TiZr4O10 [#71] / DFT-r2SCAN / energy of formation: -3.54 eV/atom
NbBiCs4Cl12 [#166] / DFT-r2SCAN (remark: doubtful: it includes the strain energy of another functional's geometry) / energy of formation: -1.84 eV/atom
B2 TmMg [Pm-3m] / PET-OMat-S (machine-learned potential) / energy of formation: -0.06 eV/atom
Co2RhPt [#166] / DFT-PBEsol / energy of formation: 0.04 eV/atom
Zn5NiHf [#123] / DFT-PBE / energy of formation: -0.19 eV/atom
titanium orthosilicate [#26] / DFT-PBE / energy of formation: -2.91 eV/atom
MoTi [#221] / WC (remark: doubtful: it includes the strain energy of another functional's geometry) / energy of formation: -0.04 eV/atom
Zr2BiKO6 [#38] / SevenNet-l3i5+D3(BJ) (machine-learned potential) / energy of formation: -2.63 eV/atom
Nb2TiHfSi4 [#47] / DFT-PBE / energy of formation: -0.40 eV/atom
Zr2HfCa3O9 [#65] / SevenNet-l3i5 (machine-learned potential) / energy of formation: -3.14 eV/atom
Sn2HfBa3O9 [#123] / DFT-r2SCAN / energy of formation: -2.92 eV/atom
Cd6PbS7 [#160] / DFT (LDA) / energy of formation: -0.69 eV/atom
NaPSeTe [P3m1] / DFT-PBEsol / energy of formation: -0.09 eV/atom
Y2Mg3Sb4 [#215] / DFT-r2SCAN / energy of formation: -0.68 eV/atom
Cd6SeTe5 [#8] / DFT-r2SCAN (remark: doubtful: it includes the strain energy of another functional's geometry) / energy of formation: -0.59 eV/atom
ZrTa2NbN4 [Cmmm] / SevenNet-l3i5 (machine-learned potential) / energy of formation: -1.10 eV/atom